First-principles data

At the HSE06 level, LaBiMn2O6 (#146) shows a computed least direct gap of 0.63 eV.

According to HSE06, BaMg2F6 (Fm-3m) has a computed least direct gap of 9.59 eV, a density of 3.94 g/cm³ and an energy above competing phases of 27 meV/atom.

At the a learned potential, harmonic, on a structure that the potential relaxed and DFT didn't level, CoNiIrBe3 (Cmcm) (element: Ni) shows a lowest optical phonon at Γ (negative if imaginary) by a learned potential of 103 cm⁻¹, a highest phonon at Γ without the LO shift by a learned potential of 574 cm⁻¹, a lowest phonon among the waves that double the cell (negative if imaginary) by a learned potential of 71 cm⁻¹, a most imaginary phonon (negative, or 0 if there is none) by a learned potential of 0 cm⁻¹, a top of the phonon spectrum by a learned potential of 578 cm⁻¹ and a mean phonon frequency by a learned potential of 332 cm⁻¹.

According to HSE06+D3, PbHg2S3 (C2) has a formation energy of -0.34 eV/atom.

At the HSE06 level, NaScTi2O6 (#146) shows an electronic permittivity of 4.62, a lowest optical vibration at Γ of 172 cm⁻¹ and a highest vibration at Γ, with the longitudinal shift of 836 cm⁻¹.

At the anisotropic Eliashberg theory in PBEsol level, KPtTl (Pnma) shows a superconducting temperature by anisotropic Eliashberg theory of 0.0 K.

According to r²SCAN, CuAlGeSiAs4 (I-4) has a density-of-states mass of the electrons of 0.31 mₑ, an electron mass in the lightest direction of 0.19 mₑ, an electron mass in the heaviest direction of 0.21 mₑ, an electrons' distance to the next band at their edge of 0.91 eV, a density-of-states mass of the holes of 0.39 mₑ and a hole mass in the lightest direction of 0.26 mₑ.

According to r²SCAN, Ag3Sn (#194) has a bulk modulus of 89 GPa.

According to PBEsol, Sc2TaMoC4 (#166) has a logarithmic mean energy of the phonons that couple of 23.4 meV, a London penetration depth without defects of 84 nm, a coherence length without defects of 22 nm, a spread of the superconducting gap over the Fermi surface of 53 % and a product of λ and the phonons' mean square energy of 1337 meV².

At the r²SCAN+rVV10 level, antimony arsenide (#225) shows a share of sunlight that a flat surface absorbs of 7 %, a plasmonic quality −ε1/ε2 at 633 nm of 3.49, a reflectance at 633 nm of 93 %, a transmittance of daylight through a film 10 nm thick of 13 %, a contrast of the reflectance between polarisations at 633 nm of 0 points and a mean ε2 of the transitions between bands from 800 to 2500 nm of 140.3.

According to r²SCAN, Ti2NbO2N3 (Cmc21) has a net magnetic moment of 0.00 μB/atom.

According to r²SCAN+rVV10, BiSbIBr (#12) has a formation energy of -0.41 eV/atom.